Simulation summary

At the r2SCAN level, Pt₅MnSc₄ [P4/mmm] shows an unscreened Drude plasma energy of 6.47 eV, a lowest principal unscreened plasma frequency of 5.80 eV, an energy of the lowest plasmon mode of 11.86 eV, a LSPR quality factor −ε′/ε″ (λ = 633 nm) of 0.86, a percentage of solar radiation absorbed by an opaque slab of 35 % and a visible light transmittance of a 10 nm film of 49 %.
At the r2SCAN level, Hf₂PTe [P6₃/mmc] shows an unscreened Drude plasma energy of 4.20 eV, a lowest principal unscreened plasma frequency of 3.03 eV, an energy of the lowest plasmon mode of 19.22 eV, a LSPR quality factor −ε′/ε″ (λ = 633 nm) of 0.05, a percentage of solar radiation absorbed by an opaque slab of 49 % and a visible light transmittance of a 10 nm film of 43 %.
At the r2SCAN level, LaMgPd2 [Pmmn] shows an unscreened Drude plasma energy of 4.08 eV, a lowest principal unscreened plasma frequency of 1.99 eV, an energy of the lowest plasmon mode of 8.93 eV, a LSPR quality factor −ε′/ε″ (λ = 633 nm) of 0.53, a percentage of solar radiation absorbed by an opaque slab of 40 % and a visible light transmittance of a 10 nm film of 40 %.
According to r2SCAN, Cu₂Sc₅Sb [I4/mcm] has an unscreened Drude plasma energy of 1.98 eV, a lowest principal unscreened plasma frequency of 1.73 eV, an energy of the lowest plasmon mode of 14.01 eV, a LSPR quality factor −ε′/ε″ (λ = 633 nm) of 0.23, a percentage of solar radiation absorbed by an opaque slab of 46 % and a visible light transmittance of a 10 nm film of 41 %.
At the r2SCAN level, AuAgMg₃ [C2/m] shows an unscreened Drude plasma energy of 7.18 eV, a lowest principal unscreened plasma frequency of 6.98 eV, an energy of the lowest plasmon mode of 8.99 eV, a LSPR quality factor −ε′/ε″ (λ = 633 nm) of 1.5, a percentage of solar radiation absorbed by an opaque slab of 18 % and a visible light transmittance of a 10 nm film of 24 %.
At the r²SCAN+rVV10 level, RhSr₂P [R3m] shows an unscreened Drude plasma energy of 3.56 eV, a lowest principal unscreened plasma frequency of 0.55 eV, an energy of the lowest plasmon mode of 11.37 eV, a LSPR quality factor −ε′/ε″ (λ = 633 nm) of 0.24, a percentage of solar radiation absorbed by an opaque slab of 46 % and a visible light transmittance of a 10 nm film of 53 %.
According to r2SCAN, GaAuZr₄ [P4/mcc] has an unscreened Drude plasma energy of 2.98 eV, a lowest principal unscreened plasma frequency of 2.40 eV, an energy of the lowest plasmon mode of 15.72 eV, a LSPR quality factor −ε′/ε″ (λ = 633 nm) of 0.17, a percentage of solar radiation absorbed by an opaque slab of 39 % and a visible light transmittance of a 10 nm film of 26 %.
According to r2SCAN, Hg (elemental mercury) [P6/mmm] has an unscreened Drude plasma energy of 4.36 eV, a lowest principal unscreened plasma frequency of 3.56 eV, an energy of the lowest plasmon mode of 7.53 eV, an interband transition threshold of 0.78 eV, a percentage of solar radiation absorbed by an opaque slab of 44 % and a visible light transmittance of a 10 nm film of 16 %.
According to r2SCAN, CuCo₂La [R-3m] has an unscreened Drude plasma energy of 3.31 eV, a lowest principal unscreened plasma frequency of 2.46 eV, an energy of the lowest plasmon mode of 9.66 eV, a LSPR quality factor −ε′/ε″ (λ = 633 nm) of 0.10, a percentage of solar radiation absorbed by an opaque slab of 40 % and a visible light transmittance of a 10 nm film of 24 %.
At the r2SCAN level, PtRh [Pmmn] shows an unscreened Drude plasma energy of 7.70 eV, a lowest principal unscreened plasma frequency of 7.27 eV, a LSPR quality factor −ε′/ε″ (λ = 633 nm) of 1.2, a percentage of solar radiation absorbed by an opaque slab of 17 %, a visible light transmittance of a 10 nm film of 13 % and a hyperbolic bandwidth of 0.00 eV.
At the r2SCAN level, Ni₂B (dinickel boride) [Fddd] shows an unscreened Drude plasma energy of 3.81 eV, a lowest principal unscreened plasma frequency of 2.98 eV, an energy of the lowest plasmon mode of 23.04 eV, a LSPR quality factor −ε′/ε″ (λ = 633 nm) of 0.15, a percentage of solar radiation absorbed by an opaque slab of 38 % and a visible light transmittance of a 10 nm film of 24 %.
According to r2SCAN, PtPdFe₂ [Cmmm] has an unscreened Drude plasma energy of 6.36 eV, a lowest principal unscreened plasma frequency of 6.04 eV, a LSPR quality factor −ε′/ε″ (λ = 633 nm) of 0.15, a percentage of solar radiation absorbed by an opaque slab of 36 %, a visible light transmittance of a 10 nm film of 18 % and a hyperbolic bandwidth of 0.00 eV.
At the r2SCAN level, Al₃Au₆Sr [P1] shows an unscreened Drude plasma energy of 3.98 eV, a lowest principal unscreened plasma frequency of 3.66 eV, an energy of the lowest plasmon mode of 9.65 eV, a LSPR quality factor −ε′/ε″ (λ = 633 nm) of 0.59, a percentage of solar radiation absorbed by an opaque slab of 31 % and a visible light transmittance of a 10 nm film of 25 %.
At the r2SCAN level, Ga₅Zn₂Mg [Immm] shows an unscreened Drude plasma energy of 6.66 eV, a lowest principal unscreened plasma frequency of 6.06 eV, an energy of the lowest plasmon mode of 13.32 eV, a LSPR quality factor −ε′/ε″ (λ = 633 nm) of 1.1, a percentage of solar radiation absorbed by an opaque slab of 18 % and a visible light transmittance of a 10 nm film of 10 %.
At the r2SCAN level, Al₁₆Co₃La₄ [P4/mmm] shows an unscreened Drude plasma energy of 2.46 eV, a lowest principal unscreened plasma frequency of 1.23 eV, an energy of the lowest plasmon mode of 14.66 eV, a percentage of solar radiation absorbed by an opaque slab of 43 %, a visible light transmittance of a 10 nm film of 17 % and a hyperbolic bandwidth of 0.00 eV.
At the r2SCAN level, Co₈V [I4/mmm] shows an unscreened Drude plasma energy of 4.77 eV, a lowest principal unscreened plasma frequency of 4.52 eV, an energy of the lowest plasmon mode of 12.13 eV, a LSPR quality factor −ε′/ε″ (λ = 633 nm) of 0.34, a percentage of solar radiation absorbed by an opaque slab of 33 % and a visible light transmittance of a 10 nm film of 17 %.
According to r2SCAN, TlCu2S2 [I4/mmm] has an unscreened Drude plasma energy of 2.89 eV, a lowest principal unscreened plasma frequency of 1.83 eV, an energy of the lowest plasmon mode of 1.30 eV, a transparency window width above the plasmon energy of 0.59 eV, a percentage of solar radiation absorbed by an opaque slab of 65 % and a visible light transmittance of a 10 nm film of 52 %.
At the r2SCAN level, AuPt₂PdSc₄ [R-3m] shows an unscreened Drude plasma energy of 5.50 eV, a lowest principal unscreened plasma frequency of 5.39 eV, an energy of the lowest plasmon mode of 11.51 eV, a LSPR quality factor −ε′/ε″ (λ = 633 nm) of 0.91, a percentage of solar radiation absorbed by an opaque slab of 37 % and a visible light transmittance of a 10 nm film of 57 %.
According to r2SCAN, Sc6NiRu [I4/mmm] has an unscreened Drude plasma energy of 2.41 eV, a lowest principal unscreened plasma frequency of 2.09 eV, an energy of the lowest plasmon mode of 13.22 eV, a percentage of solar radiation absorbed by an opaque slab of 48 %, a visible light transmittance of a 10 nm film of 35 % and a hyperbolic bandwidth of 0.00 eV.
At the r2SCAN level, GaPt₂MgCa [I-4m2] shows an unscreened Drude plasma energy of 5.53 eV, a lowest principal unscreened plasma frequency of 5.28 eV, an energy of the lowest plasmon mode of 11.10 eV, a LSPR quality factor −ε′/ε″ (λ = 633 nm) of 0.44, a percentage of solar radiation absorbed by an opaque slab of 37 % and a visible light transmittance of a 10 nm film of 37 %.
According to r2SCAN, AlZn₄Cu₃Ca₂ [P-4m2] has an unscreened Drude plasma energy of 5.95 eV, a lowest principal unscreened plasma frequency of 4.62 eV, an energy of the lowest plasmon mode of 11.97 eV, a LSPR quality factor −ε′/ε″ (λ = 633 nm) of 1.7, a percentage of solar radiation absorbed by an opaque slab of 21 % and a visible light transmittance of a 10 nm film of 35 %.
According to r2SCAN, MgHf2Pd2 [P4/mbm] has an unscreened Drude plasma energy of 3.48 eV, a lowest principal unscreened plasma frequency of 2.91 eV, an energy of the lowest plasmon mode of 13.63 eV, a LSPR quality factor −ε′/ε″ (λ = 633 nm) of 0.02, a percentage of solar radiation absorbed by an opaque slab of 41 % and a visible light transmittance of a 10 nm film of 26 %.
According to r2SCAN, Pd₃GeBi₂ [Cmc2₁] has an unscreened Drude plasma energy of 3.51 eV, a lowest principal unscreened plasma frequency of 2.75 eV, an energy of the lowest plasmon mode of 14.58 eV, a LSPR quality factor −ε′/ε″ (λ = 633 nm) of 0.30, a percentage of solar radiation absorbed by an opaque slab of 34 % and a visible light transmittance of a 10 nm film of 19 %.
According to r2SCAN, Ir₂Zr₃ [P-3m1] has an unscreened Drude plasma energy of 4.43 eV, a lowest principal unscreened plasma frequency of 4.21 eV, an energy of the lowest plasmon mode of 13.27 eV, a percentage of solar radiation absorbed by an opaque slab of 47 %, a visible light transmittance of a 10 nm film of 27 % and a hyperbolic bandwidth of 0.00 eV.
According to r2SCAN, Mn2Ni3Ga [P-3m1] has an unscreened Drude plasma energy of 5.94 eV, a lowest principal unscreened plasma frequency of 5.11 eV, an energy of the lowest plasmon mode of 15.17 eV, a LSPR quality factor −ε′/ε″ (λ = 633 nm) of 0.03, a percentage of solar radiation absorbed by an opaque slab of 41 % and a visible light transmittance of a 10 nm film of 34 %.
According to r2SCAN, Co2Pd [Fd-3m] has an unscreened Drude plasma energy of 6.44 eV, an energy of the lowest plasmon mode of 8.56 eV, a LSPR quality factor −ε′/ε″ (λ = 633 nm) of 0.03, a percentage of solar radiation absorbed by an opaque slab of 34 %, a visible light transmittance of a 10 nm film of 18 % and a mean imaginary part of the interband dielectric function from 800 to 2500 nm of 26.
At the r2SCAN level, Sr2Ca3Ga5Si5 [P-6m2] shows an unscreened Drude plasma energy of 3.38 eV, a lowest principal unscreened plasma frequency of 2.36 eV, an energy of the lowest plasmon mode of 13.33 eV, a percentage of solar radiation absorbed by an opaque slab of 56 %, a visible light transmittance of a 10 nm film of 31 % and a hyperbolic bandwidth of 0.00 eV.
According to r2SCAN, Cr₂TbSi₂ [I4/mmm] has an unscreened Drude plasma energy of 3.08 eV, a lowest principal unscreened plasma frequency of 2.66 eV, an energy of the lowest plasmon mode of 16.98 eV, a percentage of solar radiation absorbed by an opaque slab of 51 %, a visible light transmittance of a 10 nm film of 23 % and a hyperbolic bandwidth of 0.00 eV.
According to r2SCAN, Ir₅Ru₄ [I4/mmm] has an unscreened Drude plasma energy of 8.00 eV, a lowest principal unscreened plasma frequency of 7.76 eV, a LSPR quality factor −ε′/ε″ (λ = 633 nm) of 0.57, a percentage of solar radiation absorbed by an opaque slab of 21 %, a visible light transmittance of a 10 nm film of 8 % and a hyperbolic bandwidth of 0.00 eV.
At the r2SCAN level, SnGa₉Y₂ [P4/mmm] shows an unscreened Drude plasma energy of 5.90 eV, a lowest principal unscreened plasma frequency of 5.70 eV, an energy of the lowest plasmon mode of 13.95 eV, a LSPR quality factor −ε′/ε″ (λ = 633 nm) of 1.1, a percentage of solar radiation absorbed by an opaque slab of 19 % and a visible light transmittance of a 10 nm film of 11 %.
According to r2SCAN, GaNbTi₂ [Cmcm] has an unscreened Drude plasma energy of 3.13 eV, a lowest principal unscreened plasma frequency of 3.02 eV, an energy of the lowest plasmon mode of 18.51 eV, a percentage of solar radiation absorbed by an opaque slab of 41 %, a visible light transmittance of a 10 nm film of 20 % and a hyperbolic bandwidth of 0.00 eV.
At the r2SCAN level, CuPd₄Mg₅ [P4/mmm] shows an unscreened Drude plasma energy of 6.81 eV, a lowest principal unscreened plasma frequency of 6.52 eV, an energy of the lowest plasmon mode of 12.21 eV, a LSPR quality factor −ε′/ε″ (λ = 633 nm) of 1.5, a percentage of solar radiation absorbed by an opaque slab of 22 % and a visible light transmittance of a 10 nm film of 43 %.